Calculated properties

PBE run on Pd5Au2Hg [I4/mmm, tetragonal] finished: atomic volume = 17 Å³/atom
r2SCAN+rVV10 run on NaCa2GdTe4 [I4/mmm] finished: atomic volume = 32 Å³/atom